{"formula": "TlGaSe2", "case": "sheet", "xc": "LDA", "remark": "doubtful", "IP [eV]": 5.14}
{"formula": "Hf3SSe5", "case": "atomically thin sheet", "xc": "revTPSS", "electron affinity (EA) [eV]": 5.02}